Computed values

compound & space group & case & theory & remark & result \\
\hline
the aqueous equilibrium [WO2(OH)2(H2O)2] + C3H4O4 ⇌ [WO2(C3H3O4)(OH)(H2O)] + 2 H2O & - & ligand, in any protonation state: malonate & PBE0-D3(BJ)/SMD//B3LYP-D4 with no outer waters & not checked against measurements, and ωB97M-V/SMD's mean absolute error on binding constants is 8.1 log units & log10(Keq) at T = 25 °C 1.8 \\
clean Si(001)-2×1, with its top layer of Ge & - & reaction BH3(g) → BH2* + H* (dissociative adsorption) at the two atoms of one dimer (bare Ge and bare Ge), 2.36 nm² cell & r2SCAN+rVV10 & - & zero-point vibrational energy (ZPVE) correction to the barrier height, measured from the adsorbed state -0.05 eV; zero-point vibrational energy (ZPVE) correction to the TS energy, relative to the separated reactants 0.04 eV; ZPE correction to the adsorption energy of the unreacted adsorbed state 0.09 eV; zero-point vibrational contribution to the energy of reaction, with the separated reactants as the zero of energy and the product as the final state 0.06 eV \\
vacant O site near the boundary between Al2O3 and GaN(0001) & - & 0.8 Å into the amorphous Al2O3 from interface 1, the Ga face, (0001), of GaN against Al2O3, total charge +2, reaction: H in the O vacancy + H on a nearby anion → the vacancy + H2 & HSE06 + transition-state theory with a kT/h prefactor & one path at one site in one model; not checked against measurements & log10 of the zero-point-energy-corrected forward reaction frequency in Hz (s⁻¹) at 125 °C -6.5; log10 of the zero-point-energy-corrected forward reaction frequency in Hz (s⁻¹) at 400 °C 1.7; log10 of the reverse-reaction rate per second with zero-point vibrational energy correction, 125 °C 6.8; log10 of the reverse-reaction rate per second with zero-point vibrational energy correction, 400 °C 9.5 \\
out-diffusion of nitrogen at the Al-terminated (001) surface of θ-CuAl2 & - & the most weakly bound atom of an adsorbed layer of 5.5 N atoms/nm² (4 per cell), with the others left on the surface, from its most stable site 2.15 to 4.3 Å deep to that up to 2.15 Å deep & BEEF-vdW + harmonic transition-state theory on rescaled rev-vdW-DF2 geometries and vibrations & not checked against measurements & log10 k (k in s⁻¹) at 200 °C 1.9; log10 k (k in s⁻¹) at 300 °C 3.9; log10 k (k in s⁻¹) at 400 °C 5.3 \\
gas-phase dissociative ionization e⁻ + GaCl(NEtMe) → GaCl⁺ + NEtMe + 2 e⁻ & - & - & PBE0-D3(BJ)//ωB97X-D3(BJ) & not checked against measurements & thermodynamic threshold energy at 0 K 10.63 eV \\
fluorinated β-Ga2O3 (010) surface with an F coverage of 11.6 nm⁻² & - & reaction Ga* + 3 F* + SiBr4(g) → Ga vacancy + GaF2Br(g) + SiFBr3(g) at a top Ga atom (originally bonded to 3 F and 2 O), 1.37 nm² cell & ωB97M-V//r2SCAN+rVV10 & r2SCAN+rVV10 missed its lab check on which materials etch; the surface is metastable, as it has a lower form & overall reaction energy per atom removed 3.79 eV \\
gaseous SiMe2(nPr) & - & name: dimethyl(propyl)silicon & PBE0-D3(BJ)//ωB97X-D3(BJ) & this method's mean absolute error is over its lab check's limit & adiabatic EA 0.80 eV \\
near-interface regular oxygen atom, a-HfO2 on a-InGaZn4O7 & - & 0.2 Å into the amorphous HfO2 from interface 1, total charge +1, reaction: O-H → H on another O, sought towards the channel's middle & HISS & one path at one site in one model; not checked against measurements & forward activation energy 0.53 eV; barrier height for the reverse reaction 0.43 eV; energy difference between final and initial states, E_f − Ei 0.09 eV \\
H2O2 adsorbate on a clean MgO(100) substrate & - & coverage 0.71 per nm², intact & rev-vdW-DF2//r2SCAN+rVV10 & - & adsorption energy, defined as E(adsorbate/surface) − E(surface) − E(free adsorbate) -0.89 eV \\
bare W(110) slab & - & bis(cyclopentadienyl)dimethylhafnium adsorbed on a full inhibitor layer of butylphosphonic acid (bound by BuPO3H2 → PC4H10O3* + ½ H2; 5.4 per nm²), 1.48 nm² cell & optB88-vdW//r2SCAN+rVV10 & not checked against measurements & molecular ΔE_ads (negative for binding) -0.77 eV \\
OH-terminated α-cristobalite SiO2(101) bearing 4.9 single Si–OH groups per square nanometer & - & O atom (in C6H18N3O3Sn; bonded to O and C; accepting an H bond from O) of the adsorbed product of the step O-Sn(NMe2)3* + O3 → O-Sn(NMe2)2(NMeCH2-OOOH)* (earlier: Sn(NMe2)4 binds at O-H and loses NMe2 as HNMe2), coverage 0.61 per nm² & HSE06 ΔSCF on r2SCAN+rVV10 geometries & its lab check passed, but had no case like this; the product may have lower forms; less sure, as electrons probably drifted into a level that the hole pulls down & oxygen 1s ionisation energy referred to the adsorbate-free surface's vacuum level after calibration against a single measured line 539.45 eV; EB(O 1s) − EB(substrate O 1s) 1.50 eV \\
a-Al2O3 with an OH site density of 7.2 sites/nm² & - & reaction O-H* + MoCl5 → O-MoCl4* + HCl at a full inhibitor layer of ethanethiol (bound by EtSH + OH* → C2H5S* + H2O; 4.5 per nm²), 1.11 nm² cell & r2SCAN+rVV10 & an unconfirmed saddle; one patch of a glass that a learned potential made; the slab has a lower form & reacting H-Cl distance at the transition state 1.50 angstrom; reacting Mo-O distance at the transition state 1.92 angstrom; reacting O-H distance at the transition state 1.27 angstrom; reacting Mo-Cl distance at the transition state 2.97 angstrom \\
Pd adatom on a free-standing GaS monolayer containing a single top-layer S vacancy & - & - & rev-vdW-DF2 on r2SCAN+rVV10 geometries & the same calculation in r2SCAN+rVV10 missed its lab check & binding energy at the most stable site, relative to the free atom (positive = bound) 4.47 eV; energy at the top of the pass-through barrier, relative to the atom far from the sheet -1.66 eV; energy relative to an adatom on the pristine sheet at its deepest site -2.51 eV; energy relative to an adatom on the pristine sheet at the transition state for passing through 0.31 eV \\
ZnInGaO4 & R3m & vacancy on O's site, ordered model, (3 Ga + 1 Zn)-coordinated O site, neutral, 1e20 defects/cm³ & r2SCAN + T-matrix and Boltzmann transport & this method missed its lab check; the real, disordered material conducts heat much less well; a lower structure may have been missed; this charge state may not be the stable one & average phonon-defect scattering rate at 0.5 THz 0.018 ns⁻¹; average phonon-defect scattering rate at 1 THz 0.26 ns⁻¹; average phonon-defect scattering rate at 1.5 THz 1.4 ns⁻¹; average phonon-defect scattering rate at 2 THz 6.0 ns⁻¹; average phonon-defect scattering rate at 3 THz 49 ns⁻¹; average phonon-defect scattering rate at 4 THz 30 ns⁻¹ \\
SiH3N(CH3)2 adsorbed on Si-terminated ZrSi2(021) (axes c < a < b) & - & - & detailed balance with unit sticking on r2SCAN+rVV10//rev-vdW-DF2 & the same calculation in rev-vdW-DF2 missed its lab check on binding energies & log10(k_des/s⁻¹) at 200 °C 6.3; log10(k_des/s⁻¹) at 300 °C 8.5; log10(k_des/s⁻¹) at 400 °C 10.0 \\
non-crystalline In–Ga–Zn oxide with [In]:[Ga]:[Zn] = 2:2:1 & - & In atom (bonded to 5 O; 3.17 Å from the defect) at interstitial H (charge -1; as H on metal; nearest metals In at 1.7 Å, In at 3.1 Å, In at 3.2 Å, Ga at 3.4 Å and Ga at 3.5 Å) & DFT (r2SCAN) & not checked against measurements; a learned potential made the glass; usually not the lowest form at this charge; includes a lasting rearrangement of the glass; without the cell's charged background, about 0.2 eV higher per unit of positive charge; with the core hole its sign may differ & initial-state chemical shift of the In 1s binding energy from its mean in the defect-free film 0.68 eV; initial-state In 1s core-level binding energy shift relative to the same atom in the defect-free structure 0.27 eV \\
reaction Ir(CH2CHCH2)3(g) + AlH(CH3)2(g) → IrAl(s) + 11/2 C2H4(g) & - & - & CCSD(T) with measured sublimation enthalpies and rev-vdW-DF2's formation energy of the solid & - & reaction enthalpy at 298 K -1.32 eV \\
amorphous indium-gallium oxide (1:1 In:Ga) & - & O atom (bonded to 2 In and 1 Ga; 3.57 Å from the defect) at interstitial H (charge -1; as a hydroxyl; nearest metals Ga at 2.5 Å, In at 2.6 Å, Ga at 2.8 Å, In at 3.2 Å and In at 3.3 Å) & LAK on r2SCAN geometries & such values missed their lab check; a learned potential made the glass; metals trap two of the electrons, and in HSE06 such forms are almost never as stable as charge +1 & C_Q(¹⁷O) 5.53 MHz \\
Si-terminated TiSi(210) (lattice parameters b < c < a) covered with atomic hydrogen & - & 0.97 nm² cell & rev-vdW-DF2 & not checked against measurements & mean formation energy per adsorbate at 1.0 per nm², against H2(g) -0.24 eV; mean formation energy per adsorbate at 4.1 per nm², against H2(g) -0.23 eV; mean formation energy per adsorbate at 6.2 per nm², against H2(g) -0.16 eV; mean formation energy per adsorbate at 8.2 per nm², against H2(g) -0.15 eV; mean formation energy per adsorbate at 10.3 per nm², against H2(g) -0.15 eV; mean formation energy per adsorbate at 12.3 per nm², against H2(g) -0.14 eV \\
indium arsenide & F-43m, #216 & in tension along [111], other stresses relaxed & HSE06 on r2SCAN geometries & on a coarse k-mesh that may miss the band edges & Eg at the highest stress reached with r2SCAN 0.00 eV \\
the gas-phase dissociative electron attachment e⁻ + Te(tBu)2 → Te(tBu)⁻ + tBu & - & - & CCSD(T)//ωB97X-D3(BJ) & not checked against measurements & thermodynamic threshold energy at 0 K 0.16 eV \\
gaseous MoOS2⁻ & - & doublet, anion of: oxodisulfidomolybdenum & ωB97X-D3(BJ) & - & interatomic distance d(Mo-O) 1.694 angstrom; molybdenum–sulfur distance (centre to ligand) 2.160 angstrom; O–Mo–S angle 119 deg; bond angle ∠(S–Mo–S) 122 deg \\
amorphous In-Ga-Zn oxide (In:Ga:Zn = 1:3:2) & - & Ga atom (neighbours O at 1.83, 1.85, 1.86 and 1.92 Å; nearest metal Zn at 3.08 Å; 4.72 Å from the defect) at an O vacancy (charge +1; the missing O was bonded to 2 In and 1 Ga; nearest metals In at 1.6 Å, In at 2.3 Å, Ga at 2.8 Å, Zn at 3.3 Å and Ga at 3.4 Å) & LAK on r2SCAN geometries & not checked against measurements; a learned potential made the glass; the isotropic part lacks core polarization; this form is never the stable one in HSE06 & isotropic ⁶⁹Ga hyperfine interaction A_iso 40.8 MHz; gallium-69 principal hyperfine value of least magnitude 38.7 MHz; principal ⁶⁹Ga hyperfine coupling constant of intermediate magnitude 38.8 MHz; largest-magnitude principal component of the gallium-69 hyperfine interaction 44.7 MHz \\
N vacancy near the interface of a Si3N4 layer on the polar faces of Al0.25Ga0.75N & - & 1.4 Å into the amorphous Si3N4 from interface 2, the N face, (000-1), of Al0.25Ga0.75N against Si3N4, at a site bonded to 3 Si & DFT (r2SCAN) & one site in one model; not converged with the cell's size; the same calculation in HSE06 missed its lab check & effective correlation energy U_eff at charge state 0 -0.99 eV \\
SiCl4(a) → SiCl3(a) + Cl(a) on the Mo(110) facet & - & - & rev-vdW-DF2 & this method missed its lab check; the saddle is mainly another motion than the bond's breaking; further bonds break past the saddle & activation energy (Ea) relative to the adsorbed reactant state 0.05 eV; transition-state level on the energy profile, with the gas-phase reactant as zero -0.62 eV \\
HfO2(-111) (monoclinic, fluorinated, 18.3 F/nm²) & - & one impact of a neutral 35 eV Ar atom, incident along the normal, on a line that passes 1.14 Å from F 1.0 Å above the top and 1.30 Å from Hf 0.5 Å below the top, slab at 0 K, depths below the host's highest atom, negative above it & r2SCAN molecular dynamics & one trajectory, not a mean & distance from the projectile to the nearest atom at 29 fs 1.98 angstrom; distance from the projectile to the nearest atom at 39.8 fs 2.01 angstrom; distance from the projectile to the nearest atom at 78.3 fs 2.33 angstrom; distance from the projectile to the nearest atom at 107.6 fs 2.49 angstrom; distance from the projectile to the nearest atom at 121.3 fs 2.88 angstrom; distance from the projectile to the nearest atom at 148.2 fs 3.53 angstrom \\
diamond cubic Si & Fd-3m & C on Si's site next to a vacancy of Si, net spin 0 μB at charge 0 and 1 μB at charge -1 & hybrid DFT (HSE06) & the spin is unsure; may be a broken-symmetry spin state; other motions may carry the capture; such barriers missed their lab check, and real ones can be far lower & activation barrier for capture of an electron at charge 0, Marcus model 0.38 eV \\
HZO & Pc, #7 & Vac_Hf, polar orthorhombic phase, Hf and Zr in alternate (001) planes, charge -3, spin 1/2, about C1 symmetry, nucleus: Hf with 7 O at 2.04 to 2.26 Å, 3.21 Å from the atom with the most spin & PBEsol on HSE06 geometries & this charge is never the stable one & N↑ − N↓ in the atom's Voronoi cell -0.003 electrons \\
aluminum nitride & - & C_i, charge 0, spin 1, about Cs symmetry, nucleus: C with 1 N at 1.31 Å and 3 Al at 1.91 to 2.27 Å, part of the defect and with the most spin & r2SCAN on HSE06 geometries & the ground state is unsure; in a test radical the isotropic part was over 25% off the all-electron value & isotropic ¹³C hyperfine coupling constant 35.3 MHz; anisotropic ¹³C HFC A_aniso (A∥ = A_iso + 2A_aniso) -21.3 MHz \\
Hf1 Ir3 & Pm-3m, #221 & - & DFT (PBEsol) & not checked against measurements & squared Drude plasma energy 36.7 eV² \\
CH2CHCH(a) → CH2CHC(a) + H(a) on the Ir(111) facet & - & - & harmonic transition-state theory on RPBE//rev-vdW-DF2 & - & log10(k1/s⁻¹), forward step, T = 200 °C 10.4; log10(k1/s⁻¹), forward step, T = 300 °C 10.9; log10(k1/s⁻¹), forward step, T = 400 °C 11.2; log10 of the site-normalized backward rate constant in s⁻¹ at unit coverages, 300 °C 8.5 \\
non-crystalline In–Ga–Zn oxide with [In]:[Ga]:[Zn] = 4:2:3 & - & O atom (bonded to 2 In and 1 Ga; 3.48 Å from the defect) at interstitial H (charge +1; as a hydroxyl; nearest metals Zn at 2.5 Å, In at 2.6 Å, In at 2.9 Å, In at 3.1 Å and Ga at 3.2 Å) & LAK on r2SCAN geometries & such values missed their lab check; a learned potential made the glass & C_Q(¹⁷O) -3.23 MHz \\